Calculated properties

Q: What does r²SCAN give for Ca₃In₂Rh (C2/c)?
A: The reflectivity for light of wavelength 450 nm is 50 %, the reflectivity for light of wavelength 550 nm is 53 %, the reflectivity for light of wavelength 633 nm is 53 % and the reflectivity for light of wavelength 650 nm is 53 %.